With PBEsol on HSE06 geometries, we obtain for a copper dopant on a hafnium site in ordered Hf0.5Zr0.5O2 (space group Pc, #7) (polar orthorhombic phase, Hf and Zr in alternate (001) planes, charge 0, spin 3/2, about C1 symmetry, nucleus: Zr with 7 O at 2.03 to 2.29 Å, 3.62 Å from the atom with the most spin) (remark: hardly checked against measurements for such a metal; a lower, rearranged state exists; the isotropic part lacks core polarization) a ⁹¹Zr anisotropic hyperfine coupling constant b (A∥ = a + 2b) of -0.90 MHz.

With HSE06, we obtain for an iron dopant on a zirconium site in monoclinic O2Zr (charge 0, spin 2, about C1 symmetry, nucleus: Zr with 7 O at 2.04 to 2.27 Å, 3.15 Å from the atom with the most spin) (remark: hardly checked against measurements for such a metal; the ground state is unsure; the isotropic part lacks core polarization) a ⁹¹Zr anisotropic hyperfine coupling constant b (A∥ = a + 2b) of -0.66 MHz.